CuHfGe (I4/mmm) by r²SCAN => energy of the highest-frequency phonon mode 31 meV
IrPSe (Pca2₁), absolute temperature 600 K by r²SCAN => κph 15 W/(m·K), kL (no isotope scattering) 15 W/(m·K), lattice contribution to the thermal conductivity with 100 nm grains 9.0 W/(m·K), lattice contribution to the thermal diffusivity 6.3 mm²/s, constant-volume heat capacity 2.41 MJ/(m³ K), anharmonic linewidth/frequency (heat-capacity-weighted, %) 0.46